Simulation summary

When dissociation of adsorbed SiCl2F into SiClF* and Cl* on Si-terminated NiSi2(111) is calculated with RPBE//rev-vdW-DF2 (remark: not checked against measurements), the reaction energy for separately adsorbed reactants and products is 0.12 eV.
We ran optB88-vdW//rev-vdW-DF2 on the reaction C2H5* → C2H4* + H* on Si-terminated Mo3Si(110) (remark: the same calculation in rev-vdW-DF2 missed its lab check) and found that its Ea from the adsorbed reactant is 1.23 eV.
When bromine hopping between interstitial positions in C (Fd-3m, no. 227) (path: the lowest for long-range travel, charge -1) is calculated with DFT (PBEsol) (remark: depends on the cell's size; the same calculation in r2SCAN missed its lab check), the ΔP_min, lowest principal value of the transition-state elastic dipole tensor less the orientational average of the ground-state one (P > 0 for expansion) is -38.9 eV, the middle principal value of the elastic dipole difference between the transition state and the orientational average of the ground state, positive for expansion is 0.6 eV and the highest principal value of the activation elastic dipole tensor (saddle point minus orientation-averaged ground state, positive for expansion) is 24.3 eV.
We ran a collision-limit estimate on PBE0-D3(BJ) on the gas-phase reaction [Zn(OMe)2]2 → 2 Zn(OMe)2 (remark: not checked against measurements) and found that its log10 of an upper bound on the high-pressure rate constant in s⁻¹ at 200 °C is 0.2, its log10 of an upper bound on the high-pressure rate constant in s⁻¹ at 300 °C is 3.4 and its log10 of an upper bound on the high-pressure rate constant in s⁻¹ at 400 °C is 5.6.